{"compound": "Cu2GaAlO4", "space_group": "P-3m1", "system": "+1% biaxial strain in the (0001) plane", "method": "r2SCAN", "energy relative to the unstrained cell [meV/atom]": 2.133, "mean in-plane stress, positive in tension [GPa]": 3.236}
{"compound": "Pb2SnSeTe2", "space_group": "Imm2, #44", "system": "+1.6% isotropic strain within the (010) plane", "method": "r2SCAN", "energy relative to the unstrained cell [meV/atom]": 3.959, "mean in-plane stress, positive in tension [GPa]": 1.166}
{"compound": "WS2", "system": "sheet, -0.75% biaxial strain in its plane", "method": "PBE", "energy relative to the unstrained cell [meV/atom]": 1.882, "mean in-plane stress, positive in tension [N/m]": -1.400}
{"compound": "SnPbZr2O6", "space_group": "Pmm2, #25", "system": "+1.5% [010] uniaxial strain", "method": "LDA", "remark": "doubtful: it includes the strain energy of another functional's geometry", "energy relative to the unstrained cell [meV/atom]": 5.720}